compound  space group  functional  result
HgSO4·3H2O  Cc  r²SCAN+rVV10  hole mass (at 11° from [10−1]) 3.2 m_e; hole mass (along b) 3.4 m_e; hole mass (at 5° from [101]) 4.7 m_e
Fr4PoSe  P4/mmm, tetragonal  DFT-HSE06  calculated band gap 1.8 eV